Calculated properties

We ran HISS on a (100) film of Nb3W4Mo4 (about 14 Å thick (on the ordered crystal's own axes), with Al for the outermost W) and found that its vacuum work function is 4.7 eV.

We ran DFT (LDA) on the (010) surface of Ca2MnBiO6 [C2/m] (8.3 Å film) (remark: not the ground state) and found that its density of states N(E) averaged over approximately E_F ± 0.2 eV is 0.216 states/eV per atom, its spin polarization P close to the Fermi level is 92.22 % and its largest on-site spin moment is 3.055 μB.

When the (110) surface of ZrRuNiIn [F-43m] (9.0 Å film) is calculated with HSE12s, the density of states N(E) averaged over approximately E_F ± 0.2 eV is 0.428 states/eV per atom.

When monoclinic B4C (tetraboron carbide) [No. 8] is calculated with DFT-r2SCAN, the cell parameter a is 8.753 Å, the b is 5.595 Å and the length of lattice vector c is 5.045 Å.

We ran EV93 on V_Ga^{×} in orthorhombic ordered Ga0.25Al0.75P [No. 25] (biaxially strained by -0.75% in the (100) plane ({110} in cubic notation), cell of 32 atoms) (remark: doubtful: the moment doesn't fit the electron count, so bands are partly filled on this k-mesh) and found that its R(589 nm) is 19.09 %, its n at 589 nm is 2.544, its extinction coefficient k at 589 nm is 0.129, its n at 193 nm is 1.382 and its extinction coefficient k at 193 nm is 2.893.

We ran r2SCAN+D3(BJ) on a freestanding sheet of monoclinic HfPtSe2Te2 [No. 8] (1-layer) (remark: doubtful) and found that its IP is 5.0 eV.

We ran DFT-HSE06 on a freestanding sheet of monoclinic CrPS3Te [No. 12] (thickness of 2 layers) and found that its net magnetic moment μ is 0.5 μB/atom.

We ran DFT-PBEsol on the (110) face of orthorhombic Ag2HgGeSe2Te2 [No. 42] (9.2 Å thick film) and found that its IP is 5.2 eV.